Computed values

r2SCAN+DMFT at 600 K with a fixed double counting predicts that Al$_4$Fe$_8$Er (I4/mmm) has a relative change in resistivity for a tenfold reduction in the assumed scattering rate of 8 %, a DMFT power factor in the paramagnetic state at 600 K of 0.1 μW/(cm K²) and a paramagnetic DMFT electronic thermal conductivity at 600 K of 11.6 W m-1 K-1. r2SCAN gives Al5Sb3Te3 (Cm) a formation energy from the elements of -0.4 eV/atom.